HISS gives BeZn3O4 [I-42m] a calculated smallest direct gap of 4.355 eV.